NaCuSe (space group Cmme), (001) plane strained biaxially by -2% by DD-r²SCANH -> energy at which optical absorption first reaches 10 per micrometre 4.533 eV, reflectance R at λ = 589 nm 13.75 %, index of refraction at 589 nm 2.179, extinction coefficient κ (λ = 589 nm) 0.000, index of refraction at 193 nm 2.018, extinction coefficient κ (λ = 193 nm) 1.624
ordered W<sub>0.75</sub>Mo<sub>0.25</sub>O<sub>3</sub> (space group I4mm) by Hartree-Fock -> energy at which optical absorption first reaches 10 per micrometre 10.11 eV, reflectance R at λ = 589 nm 8.325 %, index of refraction at 589 nm 1.811, index of refraction at 193 nm 1.946, extinction coefficient κ (λ = 193 nm) 0.000
GaVO4 (space group P2/c), on the lattice of GaTaO4 by SCAN+rVV10 -> energy at which optical absorption first reaches 10 per micrometre 2.249 eV, reflectance R at λ = 589 nm 31.16 %, index of refraction at 589 nm 3.504, extinction coefficient κ (λ = 589 nm) 0.271, index of refraction at 193 nm 2.084, extinction coefficient κ (λ = 193 nm) 1.579
Ag<sub>2</sub>Bi<sub>2</sub>ZrO<sub>4</sub>Se<sub>2</sub> (space group I4/mmm), (001) plane strained biaxially by -1.5% by PBEsol -> energy at which optical absorption first reaches 10 per micrometre 1.383 eV, reflectance R at λ = 589 nm 35.48 %, index of refraction at 589 nm 3.812, index of refraction at 193 nm 1.771, extinction coefficient κ (λ = 193 nm) 1.909
In4AlP4Sb (space group Imm2) by MGGAC -> energy at which optical absorption first reaches 10 per micrometre 2.921 eV, reflectance R at λ = 589 nm 27.68 %, index of refraction at 589 nm 3.213, extinction coefficient κ (λ = 589 nm) 0.141, index of refraction at 193 nm 1.517, extinction coefficient κ (λ = 193 nm) 2.488
Ca2ScBiSn2O9 (space group Cmmm) by PBEsol -> energy at which optical absorption first reaches 10 per micrometre 3.011 eV, reflectance R at λ = 589 nm 19.16 %, index of refraction at 589 nm 2.557, extinction coefficient κ (λ = 589 nm) 0.000, index of refraction at 193 nm 2.073, extinction coefficient κ (λ = 193 nm) 1.500
Sc<sub>6</sub>TeO<sub>12</sub> (space group R-3) by r2SCAN -> energy at which optical absorption first reaches 10 per micrometre 5.227 eV, reflectance R at λ = 589 nm 13.01 %, index of refraction at 589 nm 2.128, extinction coefficient κ (λ = 589 nm) 0.000, index of refraction at 193 nm 2.772
InAl<sub>5</sub>P<sub>2</sub>As<sub>4</sub> (space group P3m1), (0001) plane strained biaxially by -1.5% by HLE17 -> energy at which optical absorption first reaches 10 per micrometre 2.932 eV, reflectance R at λ = 589 nm 25.41 %, index of refraction at 589 nm 3.030, extinction coefficient κ (λ = 589 nm) 0.082, index of refraction at 193 nm 1.895, extinction coefficient κ (λ = 193 nm) 2.606
SnTiO<sub>3</sub> (space group R-3c) by optB88-vdW -> energy at which optical absorption first reaches 10 per micrometre 2.219 eV, reflectance R at λ = 589 nm 34.74 %, index of refraction at 589 nm 3.848, extinction coefficient κ (λ = 589 nm) 0.290, index of refraction at 193 nm 1.573, extinction coefficient κ (λ = 193 nm) 2.238
ZnCdGe<sub>2</sub>P<sub>3</sub>As (space group P1) by r2SCAN -> energy at which optical absorption first reaches 10 per micrometre 1.939 eV, reflectance R at λ = 589 nm 40.72 %, index of refraction at 589 nm 4.323, extinction coefficient κ (λ = 589 nm) 0.914, index of refraction at 193 nm 1.543, extinction coefficient κ (λ = 193 nm) 2.528
HfSn<sub>4</sub>S<sub>4</sub>Se<sub>6</sub> (space group P3m1) by GW (G0W0@PBE) -> energy at which optical absorption first reaches 10 per micrometre 2.418 eV, reflectance R at λ = 589 nm 29.80 %, index of refraction at 589 nm 3.397, extinction coefficient κ (λ = 589 nm) 0.152, index of refraction at 193 nm 2.555, extinction coefficient κ (λ = 193 nm) 2.398
BeHg<sub>3</sub>S<sub>4</sub> (space group P-43m), 1 GPa by HSE06 -> energy at which optical absorption first reaches 10 per micrometre 2.981 eV, reflectance R at λ = 589 nm 19.99 %, index of refraction at 589 nm 2.599, index of refraction at 193 nm 2.571, extinction coefficient κ (λ = 193 nm) 1.055
Ca<sub>2</sub>Ga<sub>2</sub>O<sub>5</sub> (space group Ima2), +2.4% [010] uniaxial strain by PBEsol -> energy at which optical absorption first reaches 10 per micrometre 4.280 eV, reflectance R at λ = 589 nm 12.43 %, index of refraction at 589 nm 2.089, extinction coefficient κ (λ = 589 nm) 0.000, index of refraction at 193 nm 2.434, extinction coefficient κ (λ = 193 nm) 0.808
cubic LaAlO3 (space group Pm-3m) by RS-DDH (remark: doubtful: the result may have an error that comes from the set-up or the analysis) -> energy at which optical absorption first reaches 10 per micrometre 6.426 eV, reflectance R at λ = 589 nm 11.38 %, index of refraction at 589 nm 2.018, extinction coefficient κ (λ = 589 nm) 0.000, index of refraction at 193 nm 2.708, extinction coefficient κ (λ = 193 nm) 0.142 [experimental value: LaAlO3 (R-3c): refractive index = 2 (single crystal, at 611 nm)]
aluminum tetraoxycarbide (space group Cmc2<sub>1</sub>), applied [010]–[100] shear of +4.5% by r2SCAN -> energy at which optical absorption first reaches 10 per micrometre 5.589 eV, reflectance R at λ = 589 nm 8.360 %, index of refraction at 589 nm 1.813, extinction coefficient κ (λ = 589 nm) 0.000, index of refraction at 193 nm 2.280, extinction coefficient κ (λ = 193 nm) 0.394 [experimental value: unstrained Al4CO4 (orthorhombic): refractive index = 2.01 (at 589 nm, greatest principal value)]
double perovskite tricalcium tungstate, +2.4% uniaxial deformation along [100], cell otherwise fixed by r2SCAN -> energy at which optical absorption first reaches 10 per micrometre 4.013 eV, reflectance R at λ = 589 nm 13.91 %, index of refraction at 589 nm 2.189, extinction coefficient κ (λ = 589 nm) 0.000, index of refraction at 193 nm 1.614, extinction coefficient κ (λ = 193 nm) 0.515